DFT results

We ran LAK + Landauer transport on B at the Σ3 (111)[1-10] symmetric tilt grain boundary in bcc Mo (interstitial, 2.91 solute atoms per nm²) (remark: the same calculation in r2SCAN missed its lab check on pure metals' clean boundaries) and found that its increase in resistance-area product over the clean boundary is 0.015 fΩ m², its RA product is 0.819 fΩ m², its average electron reflection coefficient is 48.8 % and its area-normalized Landauer conductance is 0.5957 ×10¹⁵ S/m².
We ran r2SCAN + Landauer transport on interstitial hydrogen at an asymmetric 70° grain boundary in hexagonal close-packed ruthenium, boundary planes (10 -6 -4 1)/(8 -6 -2 -9) (site ranked 2 of 112 by stability with a machine-learned interatomic potential (1 = most stable), 0.99 solute atoms/nm²) (remark: this method missed its lab check on pure metals' clean boundaries) and found that its increase in resistance-area product over the clean boundary is -0.001 fΩ m², its RA product is 0.758 fΩ m², its mean electron reflectivity seen from the (10 -6 -4 1) grain is 51.6 %, its mean electron reflectivity seen from the (8 -6 -2 -9) grain is 57.4 % and its area-normalized Landauer conductance is 0.7184 ×10¹⁵ S/m².
When the Ag impurity in a Σ7 [-111](321) symmetric tilt boundary of FCC Cu (occupying Cu lattice sites, 1.05 solutes per nm²) is calculated with r2SCAN + Landauer transport (remark: this method missed its lab check on pure metals' clean boundaries; may not be converged), the increase in resistance-area product over the clean boundary is 0.001 fΩ m², the RA product is 0.157 fΩ m², the average electron reflection coefficient is 15.2 % and the area-normalized Landauer conductance is 0.9701 ×10¹⁵ S/m².
When Ta at the Σ11 (113)[1-10] symmetric tilt grain boundary in fcc Rh (substituting for Rh, 1.19 solute atoms per nm²) is calculated with PBEsol + Landauer transport (remark: the same calculation in r2SCAN missed its lab check on pure metals' clean boundaries; the solute hardly binds there; the solute's site lies off the boundary plane; may not be converged), the increase in resistance-area product over the clean boundary is 0.046 fΩ m², the RA product is 0.247 fΩ m², the average electron reflection coefficient is 36.7 % and the area-normalized Landauer conductance is 1.486 ×10¹⁵ S/m².
We ran LAK + Landauer transport on interstitial O at the Σ7 (321)[-111] symmetric tilt grain boundary in CsCl-type NiAl (solute coverage of 3.26 nm⁻²) (remark: the same calculation in r2SCAN missed its lab check on pure metals' clean boundaries; the solute changed the boundary's structure; may not be converged) and found that its increase in resistance-area product over the clean boundary is 0.205 fΩ m², its RA product is 0.996 fΩ m², its average electron reflection coefficient is 51.0 % and its area-normalized Landauer conductance is 0.5119 ×10¹⁵ S/m².